When TaKO3 [Pm-3m, #221] (cubic perovskite, uniaxial tensile stress along [100], all other stress components zero) is calculated with r2SCAN (remark: past the first instability in r2SCAN), the separation of the tantalum–oxygen neighbours most extended by the load at 15% applied tensile strain is 2.295 Å, the separation of the tantalum–oxygen neighbours most extended by the load at 17.5% applied tensile strain is 2.344 Å, the separation of the tantalum–oxygen neighbours most extended by the load at 20% applied tensile strain is 2.394 Å, the separation of the tantalum–oxygen neighbours most extended by the load at 22.5% applied tensile strain is 2.444 Å, the separation of the tantalum–oxygen neighbours most extended by the load at 25% applied tensile strain is 2.494 Å and the separation of the tantalum–oxygen neighbours most extended by the load at 27.5% applied tensile strain is 2.544 Å.